Calculated properties

formula & space group & system & functional & remark & result & expt. \\
\hline
trigonal Zr$_{2}$NbN$_{3}$ & P$\bar{3}$m1 & - & PBEsol & - & average surface energy of the equilibrium crystal shape 1.50 J/m2; dominant facet family's share of the equilibrium crystal shape (ECS) area 100 %; flatness of the equilibrium crystal shape 1; elongation of the Wulff polyhedron 1; sphericity of the equilibrium crystal shape 0.81; formation energy E$_{f}$ of 5 nm NPs -1.523 eV per atom & - \\
orthorhombic Ti$_{2}$W$_{2}$C$_{3}$ & Cmmm & - & PBEsol & - & density 10.79 g/cc; energy relative to competing phases 62 meV per atom; total density of states (TDOS) at E$_{F}$ 0.38 per eV per atom & - \\
tetragonal ZrSiO$_{4}$ (zirconium silicate) & I4$_{1}$/amd & - & r²SCAN & - & density 4.63 g/cc; energy relative to competing phases -40 meV per atom; cohesive energy of the solid 7.04 eV per atom & density = 4.56 g/cm³ (zircon, theoretical density) \\
Y3Pt2Ga9 & Immm & - & r²SCAN & - & ΔH$_{f}$ -0.76 eV per atom & - \\
Zr36Cd15In3N19 & P3m1 & - & r²SCAN & - & bulk modulus B$_{0}$ 130 GPa & - \\
tetragonal AcRu$_{2}$Ge$_{2}$ & I4/mmm & - & r²SCAN & - & surface energy γ of the lowest-energy face in its most stable termination 0.83 J/m2; WF of the most easily formed facet in its most stable termination 2.17 eV & - \\
orthorhombic CaMgSiS$_{4}$ & Pnma & - & r²SCAN & - & shear modulus G 22 GPa; Young's modulus 59 GPa & - \\
Zr4Ti3Ge2C6 & P63/mmc & (0001) surface & PBEsol & - & surface energy per unit area 1.39 J/m2 & - \\
trigonal Gd$_{3}$H$_{2}$C$_{3}$O$_{11}$ & P3 & - & HSE06 & - & calculated band gap 5.96 eV & - \\
CsScPt3 & P-3m1 & (0001) surface & r2SCAN+rVV10 & - & work function 1.75 eV & - \\
InGa2S4 & P1 & - & r2SCAN+rVV10 & - & calculated band gap 2.48 eV & - \\
orthorhombic ZnIn$_{2}$GeN$_{4}$ & Pmn2$_{1}$ & - & DD-RSH-CAM with spin-orbit coupling & - & calculated DD-RSH-CAM minimum direct gap minus fundamental gap 0.00 eV & - \\
Sc2ZrMoN4 & Pmmn & - & r²SCAN & - & shear modulus G 189 GPa; Young's modulus 456 GPa & - \\
monoclinic CaCdSi$_{2}$P$_{4}$ & Pc & - & r²SCAN & - & atomic volume 22.2 A^3/atom & - \\
(011)-oriented orthorhombic ScAlTiO$_{5}$ surface & Pnma & - & r²SCAN & - & valence band maximum below the vacuum level 6.25 eV & - \\
cubic Zn$_{8}$PtTe$_{7}$ & F$\bar{4}$3m & - & r²SCAN & - & bulk modulus B$_{0}$ 52 GPa & - \\
monoclinic CaAs$_{2}$ & P2$_{1}$/m & - & r2SCAN+rVV10 & - & density 4.63 g/cc; energy relative to competing phases 12 meV per atom; cohesive energy of the solid 3.66 eV per atom; total density of states (TDOS) at E$_{F}$ 0.01 per eV per atom & - \\
fergusonite yttrium niobate & - & - & r²SCAN & - & energy gain on self-trapping of an excess electron 0.65 eV; electron polaron level depth (E$_{CBM}$ − ε$_{pol}$) 1.56 eV; Nb-centered electron polaron level depth 1.56 eV & - \\
trigonal GaAlSeS$_{2}$ & P$\bar{3}$m1 & - & r2SCAN+rVV10 & - & ΔH$_{f}$ -0.95 eV per atom & - \\
hexagonal Ni$_{8}$In$_{4}$MoTe$_{8}$ & P6$_{3}$/mmc & - & r2SCAN+rVV10 & - & density 8.04 g/cc; energy relative to competing phases 35 meV per atom; cohesive energy of the solid 3.84 eV per atom; total density of states (TDOS) at E$_{F}$ 0.59 per eV per atom & - \\
Pd2AlSi & P21 & - & r²SCAN & - & atomic volume 14.1 A^3/atom & - \\
eringaite (calcium scandium silicate) & - & - & HSE06 & - & magnetic moment 0.00 μB/atom & - \\
tetragonal Ba$_{3}$SrCaO(O$_{2}$)$_{4}$ & P4/nmm & - & r²SCAN & - & density 5.13 g/cc; energy relative to competing phases 55 meV per atom; cohesive energy of the solid 4.74 eV per atom & - \\
Lu6Y6Ni2CuGa3Ge6 & Pm & - & r²SCAN & - & density 7.59 g/cc; energy relative to competing phases 70 meV per atom; cohesive energy of the solid 4.75 eV per atom; total density of states (TDOS) at E$_{F}$ 0.47 per eV per atom & - \\
tetragonal AcGe$_{2}$ & I4$_{1}$/amd & - & r²SCAN & - & magnetic moment 0.00 μB/atom & - \\
inverse Heusler Fe$_{2}$CoSi & - & - & r²SCAN & - & bulk modulus B$_{0}$ 218 GPa & - \\
Sc5Hf2Ta3Os10 & I4/mmm & (114) surface & PBEsol & - & surface energy per unit area 3.21 J/m2 & - \\
Al15GeTe8S16 & Cm & (310) surface & r2SCAN+rVV10 & perhaps lowered by a distortion & surface energy per unit area 0.66 J/m2 & - \\
Bi16AuZr15O56 & P1 & - & HSE06 & - & calculated band gap 1.96 eV & - \\
monoclinic SrLaMgSbO$_{6}$ & Pc & - & r²SCAN & - & density 6.14 g/cc; energy relative to competing phases -41 meV per atom; cohesive energy of the solid 5.57 eV per atom & - \\
SrBr2 & P-3m1 & - & r2SCAN+rVV10 & - & shear modulus G 7 GPa; Young's modulus 18 GPa & - \\
tetragonal YPt$_{8}$Cu$_{4}$ & I4/mmm & - & r²SCAN & - & density 16.11 g/cc; energy relative to competing phases 74 meV per atom; cohesive energy of the solid 5.38 eV per atom; total density of states (TDOS) at E$_{F}$ 0.95 per eV per atom & - \\